DFT (PBEsol) gives an SnS-type monolayer of SnS (in a form that is relaxed from a start with the two planes slid opposite ways, and the metals close together between the chalcogens, on the polar form's lattice) (remark: not checked against measurements) an energy difference ΔE relative to the polar phase of 435.24 meV per 4-atom cell. hybrid DFT (HSE06) predicts that Y<sub>Al</sub>–Si<sub>Al</sub> in α-aluminum oxide in R-3c (charge 0, spin 1/2, about C3 symmetry, nucleus: O with 4 Al at 1.86 to 2.00 Å, 4.91 Å from the atom with the most spin, mean of 3 alike) (remark: this charge is never the stable one) has a ¹⁷O A-tensor eigenvalue of smallest magnitude of -2.50 MHz, an intermediate-magnitude principal value of the ¹⁷O hyperfine tensor of -2.55 MHz, a ¹⁷O A-tensor eigenvalue of largest magnitude of -4.16 MHz and a core spin-polarisation contribution to A<sub>iso</sub>(¹⁷O) of 0.30 MHz. ωB97M-V/C-PCM//B3LYP-D4 gives the aqueous cleavage of the Si-O bond of Si(OH)F2-OSiH3 (a cluster model of SiO2) by water (1 further explicit water, in pure water, associative path) (remark: this method missed its lab check; in ωB97M-V/SMD it lies below a neighboring minimum, so is no barrier from that side) a free energy of the H-transfer transition state TS3 relative to the isolated reactants at 25 °C of 64.9 kJ mol⁻¹ and a ΔG(TS4) vs. separated reactants (Si–O cleavage, 25 °C) of 37.7 kJ mol⁻¹. a collision-limit estimate on CCSD(T)//PBE0-D3(BJ) predicts that the gas-phase reaction LaCp2(NMe2) → LaCp2 + NMe2 (remark: not checked against measurements; a large T1 diagnostic) has a log10 of an upper bound on the high-pressure rate constant in s⁻¹ at 200 °C of -18.2, a log10 of an upper bound on the high-pressure rate constant in s⁻¹ at 300 °C of -11.5 and a log10 of an upper bound on the high-pressure rate constant in s⁻¹ at 400 °C of -6.8. DFT (r2SCAN) gives InGaZnO4 (R3m) with Re on 11.1% of the Ga sites (1.4×10²¹ cm⁻³) (crystal with Ga and Zn in separate layers, periodic array of neutral dopants, at the undoped r2SCAN lattice, site symmetry m, no spin-orbit coupling) (remark: not checked against measurements; another form is close in energy, and other methods may prefer it) a net magnetisation per impurity atom of 4 μB, a site-projected magnetic moment of Re of 2.86 μB and a contribution of Re's neighbours to the magnetic moment of 0.39 μB. HSE06 on r²SCAN geometries predicts that an O atom (bonded to 2 In and 1 Zn; to 2 In and 2 Zn without the defect; 1.64 Å from the defect) at interstitial H (charge +1; as a hydroxyl; nearest metals Zn at 2.2 Å, Zn at 2.5 Å, In at 2.7 Å, In at 2.8 Å and Zn at 2.8 Å) in amorphous In-Zn oxide (In:Zn = 1:3) (remark: such values missed their lab check; a learned potential made the glass) has a ¹⁷O quadrupolar coupling constant C_Q of 3.06 MHz. rev-vdW-DF2 on r²SCAN+rVV10 geometries predicts that the reaction In-O + H2 → In-H + H-O of one molecule with one In-O bond in a-In<sub>2</sub>O<sub>3</sub> (one scissile bond of 2.05 Å chosen for a low-energy product, 5 O around the attacked In, 3 In around the leaving O at 100° and 141° to the scissile bond) (remark: the same calculation in r2SCAN+rVV10 missed its lab check on reaction energies; a learned potential made the glass; other bonds change too; the search is unsure in glasses with a metal; reducing the cations instead may be far more favourable; the attacked bond doesn't fully break) has a reaction energy ΔE referenced to the isolated molecule and the bare glass, negative if favorable of -0.34 eV. hybrid DFT (HSE06) predicts that F on O's site in amorphous In-Ga-Zn oxide (In:Ga:Zn = 2:3:1) (mean over 3 sites with 2 In + 1 Ga around the defect's anion, Fermi level at the conduction band minimum, against ½F2 and ½O2) (remark: a learned potential made the glass; not checked against measurements) has an energy of formation for charge state +1 of -0.80 eV. ωB97M-V/SMD//B3LYP-D4 with no outer waters predicts that the monoanion [TiF(OH)<sub>3</sub>(H<sub>2</sub>O)<sub>2</sub>]⁻ in water solution (distorted O<sub>h</sub>, 2S+1 = 2) has a Ti–F Wiberg bond index of 0.54, a smallest Ti–O(hydroxide) Wiberg bond index (WBI) of 0.63, a maximum titanium–hydroxide bond order (Wiberg) of 0.64 and a Wiberg index of the titanium–water bond of 0.18. B3LYP-D4/C-PCM with 12 explicit outer waters predicts that aqueous [V(C2H5O7P2)(OH)(H2O)3]⁻ (octahedral, triplet, ligand bound by 2 phosphoryl O, protonated at alcohol O and phosphoryl O; ligand, in any protonation state: 1-hydroxyethane-1,1-diphosphonate) has a mean coordination bond length ⟨V–O(phosphoryl)⟩ of 2.018 angstrom, an average V–O distance to the hydroxo ligands of 1.899 angstrom, a ⟨r(V–OH2)⟩ of 2.092 angstrom, a hydrogen-bond number N<sub>HB</sub> (donor: solute, acceptor: outer waters) of 6 and a number of H-bonds accepted from outer-shell waters of 9. rev-vdW-DF2 gives a 4-atom W cluster on bare β-Si3N4(0001) (lowest form found, unreacted with the surface) (remark: the same calculation in r2SCAN+rVV10 missed its lab check; the intact adatom is only metastable; the surface is metastable, as it has a lower form) a binding energy per atom relative to isolated adatoms (positive = bound) of 0.12 eV and a detachment energy of one atom to an isolated adatom of -0.23 eV. r²SCAN ΔSCF predicts that a Zn atom (neighbours O at 1.93, 1.95 and 1.96 Å; H at 1.68 Å; nearest metal Ga at 3.05 Å; 1.68 Å from the defect) at an O vacancy holding one H (charge -1; as H on metal; the missing O was bonded to 2 In, 1 Ga and 1 Zn; nearest metals Zn at 1.9 Å, In at 2.3 Å, In at 2.3 Å, Ga at 2.5 Å and In at 3.4 Å) in amorphous indium gallium zinc oxide with an atomic ratio of In:Ga:Zn = 1:2:1 (remark: not checked against measurements; a learned potential made the glass; it may ionize in a larger cell; metals trap two of the electrons, and in HSE06 such forms are almost never as stable as charge +1; without the cell's charged background, about 0.2 eV higher per unit of positive charge) has a Zn 2p core-level shift (CLS) from the mean Zn binding energy in the pristine film of -0.03 eV. DFT (r2SCAN) gives interphase-boundary diffusion of P along coincidence-matched Rh(111)/N-terminated WC-prototype TaN(0001) (16:13 coincidence cell, rotation angle 13.9°, TaN strained by 1.5% and 1.5%) (remark: this method missed its lab check; an idealized interface) a Q = E<sub>f</sub> + E<sub>m</sub> along [-101] (E<sub>f</sub> = 0 if no defect must form) of 1.32 eV, a Q = E<sub>f</sub> + E<sub>m</sub> along [1-21] (E<sub>f</sub> = 0 if no defect must form) of 1.32 eV, an activation energy difference relative to bulk diffusion, along the easiest direction of -0.75 eV and a lowest grain-boundary diffusion activation energy relative to bulk, including the segregation energy of -1.69 eV. RPBE on r²SCAN+rVV10 geometries predicts that a shorted FeCAP made of (111)-oriented Pca21 HfO<sub>2</sub> and Co(0001) electrodes (6-cation-layer monodomain film, sharp interfaces, hcp Co electrodes strained to the film lattice, P referenced to cubic fluorite) (remark: the same calculation in HSE06 missed its lab check; an electrode reconstructed) has an n-type Schottky barrier with polarisation pointing away from the interface of 1.82 eV, an n-type SBH (polarization into the interface) of 1.93 eV, a p-type SBH (polarization away from the interface) of 2.74 eV and a φ<sub>Bp</sub> at the interface where P points from the film into the electrode of 2.63 eV. RPBE predicts that Ag diffusion along the (10-12)[1-210] symmetric tilt grain boundary in hcp Ru (remark: the same calculation in r2SCAN missed its lab check) has a Q = E<sub>f</sub> + E<sub>m</sub> along [1-210] (E<sub>f</sub> = 0 if no defect must form) of 3.42 eV, a Q = E<sub>f</sub> + E<sub>m</sub> along [10-1-1] (E<sub>f</sub> = 0 if no defect must form) of 4.07 eV, an activation energy difference relative to bulk diffusion, along the easiest direction of -1.03 eV and a lowest grain-boundary diffusion activation energy relative to bulk, including the segregation energy of -1.65 eV. DFT (r2SCAN) gives an In atom (with a share of the trapped electrons; neighbours O at 2.14, 2.14 and 2.17 Å; nearest metal Ga at 2.65 Å; 1.52 Å from the defect) at an O vacancy (charge 0; the missing O was bonded to 1 In and 2 Ga; nearest metals In at 1.5 Å, Ga at 1.6 Å, Ga at 2.4 Å, Zn at 2.7 Å and In at 3.4 Å) in amorphous indium gallium zinc oxide with an atomic ratio of In:Ga:Zn = 3:1:1 (remark: a learned potential made the glass) an excess s-electron population in the atomic sphere over that of the same atom in the absence of the defect of 0.16. r²SCAN on HSE06 geometries gives Zr<sub>Ga</sub>–Zn<sub>Ga</sub> in beta-gallium(III) oxide (charge +1, spin 1/2, on the Ga site with 4 O at a mean 1.84 Å and the Ga site with 6 O at a mean 2.00 Å, about C1 symmetry, nucleus: Ga with 6 O at 1.92 to 2.06 Å, 2.02 Å from the atom with the most spin) (remark: the isotropic part lacks core polarization; in a test radical the isotropic part was over 25% off the all-electron value) a Fermi contact term for ⁶⁹Ga of -49.6 MHz and a ⁶⁹Ga anisotropic hyperfine parameter b (A∥ = a + 2b) of -0.34 MHz. non-spin-polarized r²SCAN+rVV10//rev-vdW-DF2 in VASP gives the reaction Pt(MeCp)(CH3)2* → Pt(CH3)2* + (MeCp)* on PtSi(011) (remark: the same calculation in rev-vdW-DF2 missed its lab check; these minima needn't be the lowest) a forward barrier height from the neighbouring reactant-side minimum to the transition state of 0.352 eV and a barrier of the reverse reaction from the nearest minimum on the product side of the transition state of 0.280 eV. r²SCAN ΔSCF on HSE06 geometries gives a Si atom (bonded to 4 Si at 2.36 to 2.42 Å; 2.4 Å from the defect's centre; 1.5 Å into the Si from the interface) at a Si vacancy (charge -1; spin moment 1 μB; 0.9 Å into the Si from the interface) in a stack of SiO<sub>2</sub>/Si(111) (remark: atoms' shifts narrowly missed their lab check; one small model of the interface; the mean of any spin-split line; the carrier is trapped on other atoms nearby; the frozen core made Si's shifts 12% too large in test molecules) a ΔBE(Si 2p) vs. the interior mean of defect-free Si of -0.51 eV. r²SCAN+rVV10 gives a free-standing (101) film of 5 cation layers cut from tetragonal (P42/nmc) Hf0.5Zr0.5O2 (indexed on a 3.6 × 3.6 × 5.2 Å cell, Hf and Zr in alternate planes, with 4 × (O added as a peroxide) on each face per 45 Å² cell) (remark: not checked against measurements; the bare film is only metastable; it may have no barrier to the lower form; only metastable) an adsorption energy per O atom as peroxide, relative to the bare film and O<sub>2</sub> (negative if favorable) of 0.453 eV and an IP − IP_bare (each from the bulk valence band edge and averaged over both faces) of 0.29 eV. rev-vdW-DF2//r²SCAN+rVV10 predicts that the etch step (*Ge)GeH2F + H2O(g) → *GeH + GeH2F(OH)(g) (H2O breaking the last Ge-Ge back bond) on (111) surface of germanium with every outermost atom terminated by a single hydrogen atom (1.25 nm² supercell) (remark: r2SCAN+rVV10 missed its lab check on barriers) has an activation barrier relative to the adsorbed reactants of 1.48 eV, a transition-state energy relative to the separated reactants of 1.16 eV, a backward barrier from the surface-bound products of 1.02 eV and an overall activation energy (maximum energy rise from any state to any later state, desorption included) of 1.48 eV. B3LYP-D4/C-PCM predicts that the first transition state in the aqueous oxidation of the Si-Si bond of SiF3-Si(GeH3)3 (a cluster model of SiGe) by peracetic acid (3 further explicit waters, etchant at 1 mol/L, multistep oxidation; at this point: Si-O forms and H transfer) has a Si(central)–Si(leaving) bond length of 2.332 angstrom, a magnitude of the imaginary frequency ν‡ of 320 cm-1, a forming Si–O bond distance of 2.096 angstrom and a ∠(incoming group···central atom–leaving group) of 90 deg. DFT (PBEsol) gives polar orthorhombic (Pca21) ZrO<sub>2</sub> with Si on 3.12% of the cation sites and Ti on 3.12% of the cation sites (fully relaxed, one Zr<sub>30</sub>SiTiO<sub>64</sub> special quasirandom structure (SQS), single-domain, x_1 along the long axis and x_3 along P, with P referenced to fluorite) (remark: not checked against measurements; the polar phase is strongly distorted) a d<sub>31</sub> of -0.8 pm/V, a d<sub>32</sub> of -5.1 pm/V, a d<sub>15</sub> of -3.4 pm/V and a d<sub>24</sub> of 17.8 pm/V. transition-state theory on r²SCAN+rVV10 predicts that one Pd atom adsorbed on Si(111) with each topmost Si atom capped by a single H (remark: this method missed its lab check on barriers; the adatom is metastable, as it's lower once it enters or rearranges the surface; it lies within the top layers, so is no ordinary adatom; the saddle lies beneath the surface; only a scale, as the barrier is under 3 kT) has a site-to-site jump frequency per path along the easiest direction at 400 °C of 1.3e+11 s⁻¹.